First-principles data

formula & functional & remark & result \\
\hline
gas-phase silylation Si(CH3)3(N(CH3)2) + Si2H6 → CH3N(CH3)Si(CH3)2SiH3 + SiH3CH3 & CCSD(T)//ωB97X-D3(BJ) & not checked against measurements & ΔH_rxn at 298 K 10.3 kJ mol⁻¹ \\
gas-phase SiH4 activation by Pt(PF3)3 through oxidative addition to yield PtH(SiH3)(PF3)3 & PBE0-D3(BJ)//ωB97X-D3(BJ) & the same calculation in ωB97M-V missed its lab check on transition metals' reaction enthalpies & ΔH_rxn at 298 K -53.1 kJ mol⁻¹ \\
the gas-phase protolysis SiH(CH3)3 + CH3OH → SiH(CH3)2(OCH3) + CH4 & PBE0-D3(BJ)//ωB97X-D3(BJ) & - & ΔH_rxn at 298 K -98.7 kJ mol⁻¹ \\
the gas-phase reaction cyclo[C(CH3)CH2CH2CHCHCH] → cyclo[C(CH2)CH2CHCHCHCH] + H2 & CCSD(T)//PBE0-D3(BJ) & not checked against measurements & enthalpy of reaction at 298 K 115.2 kJ mol⁻¹ \\